First-principles data

At the HSE06 level, Fe_Al in w-AlN (charge -1, spin 2, about Cs symmetry, nucleus: Al with 4 N at 1.84 to 1.91 Å, 3.1 Å from the atom with the most spin, mean of 2 alike) shows a ²⁷Al quadrupolar coupling constant of -4.39 MHz, an EFG asymmetry parameter η of 0.41, a Voronoi spin population of the atom of 0.008 electrons, an atomic s spin population ρs (PAW sphere) of 0.001 electrons, a p-orbital spin population in the atom's PAW sphere of 0.002 electrons and an integrated d spin density inside the atomic PAW sphere of 0.002 electrons.